First-principles data

With DFT-HSE06, we obtain for RbPbH2 (C2) an electron band mass of 0.36 m0.
Calculations on AgInGa₄TeS₃Se₄ (Cm) with DFT-r2SCAN yield an electron band mass of 0.18 m0.
With DFT-PBEsol, we obtain for Cs2NaAuO (P4/mmm) an electron band mass of 0.27 m0.
With DFT-PBEsol, we obtain for GaAl₂SbP₂ (Cm) (remark: doubtful) an electron band mass of 0.34 m0.
With DFT-r2SCAN, we obtain for potassium thallium selenide (KTlSe₃) (Cmc2₁) an electron band mass of 0.28 m0.
With DFT (LDA), we obtain for CaTa2O6 (P4/mmm) (remark: doubtful) an electron band mass of 0.40 m0.
With r²SCAN+rVV10, we obtain for tin hafnium oxide (SnHf₄O₉) (C2) an electron band mass of 1.63 m0.
Calculations on thallium tin lead telluride (Tl₂SnPbTe₃) (Cm) with DFT-r2SCAN yield an electron band mass of 0.17 m0.
Calculations on AgAl2Se3I (Cm) with r²SCAN+D4 yield an electron band mass of 0.21 m0.
Calculations on BeHgMg2S4 (R3m) with DFT (LDA) yield an electron band mass of 0.21 m0.
Calculations on yttrium indium selenide (YInSe₃) (P2₁/m) with DFT-r2SCAN yield an electron band mass of 0.27 m0.
With DFT-PBEsol, we obtain for ScRhZn₃Cd intermetallic (R3m) an electron band mass of 1.18 m0.
With mBJ, we obtain for SnC₂N₂Se₂ (P1̄) an electron band mass of 1.45 m0.
With DFT-PBEsol, we obtain for yttrium scandium platinum antimonide (Y₃ScPt₄Sb₄) (P4̄3m) an electron band mass of 0.08 m0.
Calculations on strontium tantalum vanadium oxide (Sr₃TaVO₈) (R3m) with r²SCAN+D3(BJ)-ATM (remark: doubtful) yield an electron band mass of 5.76 m0.
Calculations on copper indium gallium sulfide (Cu₂InGaS₄) (I4̄2m) with DFT-PBEsol (remark: doubtful: the gap is so narrow that the bands may be inverted) yield an electron band mass of 0.06 m0.
With r²SCAN+SOC, we obtain for sodium arsenide (Na₃As) (Pm3̄m) an electron band mass of 0.20 m0.
Calculations on ScGaF6 (R-3) with HLE17 yield an electron band mass of 2.61 m0.
With mBJ, we obtain for strontium calcium bismuth sulfide (Sr₂Ca₂Bi₂S) (I4/mmm) an electron band mass of 0.32 m0.
Calculations on β-strontium cyanamide (R3̄m) (at a pressure of 8 GPa) with rev-vdW-DF2 yield an electron band mass of 0.57 m0.
Calculations on RbClF2 (R-3m) with DFT-PBEsol yield an electron band mass of 1.33 m0.
Calculations on Zn₂CdHgS₃Se (Pm) with vdW-DF3-opt2 yield an electron band mass of 0.07 m0.
Calculations on Hg₂Ge₂P₃Sb (C2) with DFT-HSE06 yield an electron band mass of 0.03 m0.
With r²SCAN+D3(BJ), we obtain for rubidium sodium zinc oxide (RbNaZnO₂) (I4mm) an electron band mass of 0.55 m0.
Calculations on CaPbO3 (C2/m) with r²SCAN+rVV10 yield an electron band mass of 0.32 m0.
With DFT-r2SCAN, we obtain for LiCdTeI (R3m) an electron band mass of 0.16 m0.
With r²SCAN+D4, we obtain for Al₂SSe₂ (C2/m) an electron band mass of 0.51 m0.
With DFT-PBEsol, we obtain for CdZnSi2Sb4 (I-4) an electron band mass of 0.03 m0.
Calculations on magnesium aluminum hafnium oxide (MgAl₂HfO₆) (R3) with mBEEF yield an electron band mass of 1.08 m0.
Calculations on LiIn₂SbS₂ (I4̄m2) with LAK yield an electron band mass of 0.12 m0.
Calculations on MgCdSSe (P6₃mc) with DFT (LDA) yield an electron band mass of 0.13 m0.
Calculations on Na2RbPS4 (I-42m) with DFT (LDA) yield an electron band mass of 0.64 m0.